LDA run on ZrHfN2O in I4mm (remark: doubtful: it includes the strain energy of another functional's geometry) finished: E_f = -2.51 eV per atom
GGA-PBEsol run on Nb-Re compound Nb4Re in I4/m finished: E_f = -0.16 eV per atom
LDA run on Cd-Ir-Sn compound CdIrSn2 in Cmcm (remark: doubtful: it includes the strain energy of another functional's geometry) finished: E_f = -0.16 eV per atom
PET-OMat-S (machine-learned potential) run on Ta-Al compound Ta6Al7 in R-3m finished: E_f = -0.25 eV per atom
r²SCAN run on thallium lead bromide (TlPbBr3) in R-3c finished: E_f = -1.12 eV per atom
LDA run on C4H4TlI3N2 in P-1 (remark: doubtful: it includes the strain energy of another functional's geometry) finished: E_f = -0.19 eV per atom
GGA-PBEsol run on Fe2Ir5Si in Pbam (remark: not the ground state) finished: E_f = -0.16 eV per atom
vdW-DF-C09 run on Sc2KRbAs2O in I4mm (remark: doubtful: it includes the strain energy of another functional's geometry) finished: E_f = -1.69 eV per atom
GAM run on cadmium mercury selenide (Cd2HgSe3) in Imm2 finished: E_f = -0.37 eV per atom
GGA-PBEsol run on barium zirconium tin oxide (Ba2ZrSnO6) in P4/mmm finished: E_f = -2.90 eV per atom
r²SCAN+D4 run on C4H3As3 in Pc finished: E_f = 0.55 eV per atom
MS-PBEl run on MnIr2Sn in Fm-3m finished: E_f = -0.22 eV per atom
r²SCAN+D3(BJ) run on KInF3 in R3 (remark: doubtful: it includes the strain energy of another functional's geometry) finished: E_f = -2.72 eV per atom
SevenNet-0 (machine-learned potential) run on Hf-Fe-Ga compound HfFeGa2 in Cmcm finished: E_f = -0.39 eV per atom
HSE run on YTeF in P63/mmc finished: E_f = -2.78 eV per atom
LDA run on Cd3SeTe2 in C222 finished: E_f = -0.30 eV per atom
r²SCAN run on double perovskite AgScCs2Br6 finished: E_f = -1.87 eV per atom
LDA run on sodium aluminum sulfide (NaAlS2) in P-3m1 finished: E_f = -1.33 eV per atom
HSE run on Au-Ag-Sn compound Au4Ag4Sn in I4/mmm finished: E_f = -0.06 eV per atom
GGA-PBEsol run on calcium tungsten oxide (Ca3W2O7) in I4/mmm finished: E_f = -2.47 eV per atom
MACE-MPA-0 (machine-learned potential) run on SbAlBP3 in Imm2 (remark: doubtful: it relaxed to a cell whose proportions differ from the given one's by over 8%) finished: E_f = 0.01 eV per atom
PET-OMat-S (machine-learned potential) run on Mn-Ru-Pt-Ni compound Mn2Ru3Pt2Ni3 in P4/mmm finished: E_f = 0.04 eV per atom
r²SCAN run on Sn6N6TeS2 in P-31m finished: E_f = 0.25 eV per atom
PET-MAD-S 1.6 (machine-learned potential) run on Zr-Ru compound Zr3Ru in Pm-3n finished: E_f = -0.18 eV per atom